First-principles data

optB88-vdW on rev-vdW-DF2 geometries predicts that an ordered monolayer of the thiol C12H10S (R-SH → RS* + ½ H2, R = biphenyl-4-yl) on clean Cu(111) (4.55 molecules/nm², 2 per cell) (remark: this kind of calculation missed its lab check; without the metal adatoms that real thiolates bind; such changes were mostly too negative; noisy by about 0.05 eV) has a change in work function after coating (Δφ) of -1.31 eV.

r²SCAN+rVV10 predicts that one Ag adatom on free-standing graphene with an isolated C vacancy at a biaxial tensile strain of 2% (adsorbed state, 71-atom supercell of the sheet) has a WF, atom side of 4.03 eV.